Formula, Case, Theory, Remark, Difference in gas-referenced transition-state energy between the covered and clean surfaces (covered − clean) [eV]
MoCl5* → MoCl4* + Cl* on Mo(321) already carrying 5.4 × 10¹⁴ Si adatoms/cm², periodic surface cell of 1.11 square nanometres, rev-vdW-DF2, this method missed its lab check on clean surfaces' barriers; the clean surface was searched harder than the layer; the clean surface's value is doubtful, 2.84
RhF6* → RhF5* + F* on Rh(111) already carrying 9.9 × 10¹⁴ H adatoms/cm², periodic surface cell of 1.01 square nanometres, rev-vdW-DF2, this method missed its lab check on clean surfaces' barriers; it binds differently on the clean surface, 0.51
NbCl5* dissociation into NbCl4* and Cl* on Si-terminated NbSi2(10-12) with 16.9 preadsorbed Nb atoms per nm², periodic surface cell of 1.53 square nanometres, RPBE//rev-vdW-DF2, "the surface itself rearranges; counts from the reactant's rearranged layer; the top may be too high, as its layer is in a higher form than the reactant's; the layer is metastable; only an estimate, as no saddle converged; the clean surface's value is doubtful", -4.06
surface reaction HCOOH(ads) → CHOH(ads) + O(ads) on Cp-covered Ru(0001) (1.3 Cp nm⁻²), periodic surface cell of 1.59 square nanometres, optB88-vdW//rev-vdW-DF2, the same calculation in rev-vdW-DF2 missed its lab check on clean surfaces' barriers; the clean surface's cell may differ in width, 0.19
surface reaction NH3(ads) → NH2(ads) + H(ads) on Cp-covered Ir(211) (1.6 Cp nm⁻²), periodic surface cell of 1.82 square nanometres, rev-vdW-DF2, this method missed its lab check on clean surfaces' barriers; the clean surface's cell may differ in width, 0.34
reaction AlH(CH3)2* → Al(CH3)2* + H* on Al-terminated θ-CuAl2(001) precovered with 2.2 Me-amd per nm², "1.83 nm² cell, Me-amd: N,N'-dimethylacetamidinate", RPBE//rev-vdW-DF2, the layer has a lower arrangement that the search missed; the clean surface's cell may differ in width, 0.33
decomposition of MoOCl4* to MoOCl3* + Cl* over silicon-terminated tetragonal MoSi2(112) with preadsorbed iodine (5.6 atoms/nm²), periodic surface cell of 1.24 square nanometres, r2SCAN+rVV10//rev-vdW-DF2, "the same calculation in rev-vdW-DF2 missed its lab check on clean surfaces' barriers; the surface itself rearranges; the layer rearranges into a higher form than its reference, and a lower one may exist; the search may have missed a lower arrangement of the layer; it binds differently on the clean surface", 1.32
reaction RuCp2* → Ru(Cp)* + (Cp)* on Al-terminated RuAl(100) precovered with 22.3 Ru per nm², periodic surface cell of 1.61 square nanometres, rev-vdW-DF2, this method missed its lab check on clean surfaces' barriers; the program warned about an electronic state; the search may have missed a lower arrangement of the layer; it binds differently on the clean surface; the clean surface's value is doubtful, -6.95